Calculated properties

## α-Al₂O₃, Cl_O-Mg_Al associate, charge +1, spin 1/2, about C1 symmetry, nucleus: O with 3 Al at 1.85 to 1.96 Å and 1 Mg at 2.22 Å, 2.65 Å from the atom with the most spin
r2SCAN on HSE06 geometries results
remark: this charge is never the stable one
¹⁷O quadrupolar coupling constant C_Q: 2.90 MHz
integrated spin magnetization in the atom's Voronoi volume: 0.036 electrons

## monoclinic HfO₂, Mg_Hf-Sn_Hf associate, charge -1, spin 1/2, about C1 symmetry, nucleus: O with 1 Hf at 2.17 Å, 1 Mg at 2.17 Å and 1 Sn at 2.21 Å, with the most spin
r2SCAN on HSE06 geometries results
remark: this charge is never the stable one
¹⁷O quadrupolar coupling constant C_Q: -12.8 MHz
integrated spin magnetization in the atom's Voronoi volume: 0.773 electrons

## HfZrO₄ [Pc, monoclinic], N_O-Sc_Hf associate, polar orthorhombic phase, Hf and Zr in alternate (001) planes, charge +1, spin 1/2, on the O site with 2 Hf and 1 Zr at a mean 2.11 Å, about C1 symmetry, nucleus: O with 1 N at 1.39 Å, 1 Hf at 2.20 Å, 1 Sc at 2.27 Å and 1 Zr at 2.44 Å, 1.39 Å from the atom with the most spin
r2SCAN on HSE06 geometries results
¹⁷O quadrupolar coupling constant C_Q: -11.2 MHz
integrated spin magnetization in the atom's Voronoi volume: 0.129 electrons